Simulation summary

## HfSeTe (P3m1), +1% biaxial strain in the (0001) plane
LDA results
average DOS within approximately ±0.2 eV of the Fermi level: 0.249 states/eV per atom
mean Fermi velocity ⟨v_F⟩: 4.232 10⁵ m/s
average in-plane normal stress (+ tensile, − compressive): 1.014 GPa

## CrRh5 (Cmmm)
PBEsol results
unit-cell parameter a: 3.749 angstrom
b-axis length: 11.22 angstrom
unit-cell parameter c: 3.762 angstrom
calculated density: 11.89 g/cc
mean nearest-neighbor separation: 2.612 angstrom

## rhombohedral CoNiGeSi₃ (R3m), uniaxial strain ε = +0.8% along [0001]
vdW-DF2 results
mean atomic volume: 15 Å3/atom

## orthorhombic V₆Pd₂CuAu (Amm2), uniaxial strain ε = -3% along [001]
PBEsol results
remark: without LO-TO splitting
highest phonon wavenumber at q = 0 (without LO–TO splitting): 318 cm⁻¹

## orthorhombic BaSbAs (Amm2)
PET-MAD-S 1.6 (machine-learned potential) results
G_H: 21.46 GPa
isotropic Young's modulus in the Voigt–Reuss–Hill (VRH) scheme: 53.85 GPa
isotropic Poisson ratio (VRH): 0.254
polycrystalline longitudinal sound velocity: 3.387 km s⁻¹
isotropic aggregate V_S: 1.944 km s⁻¹
θ_D^el: 201.3 K

## monoclinic MgZn₃S₂Te₂ (C2)
HISS results
theoretical direct band gap: 3.104 eV

## tetragonal CaAl₂Se₄ (I422)
rSCAN results
remark: doubtful: it includes the strain energy of another functional's geometry
formation energy: -1.4 eV/atom

## tetragonal MoFe₄ (I4/m)
r²SCAN results
remark: doubtful
minimum optical phonon frequency ω_min at the Γ point (imaginary modes negative): 191.4 cm⁻¹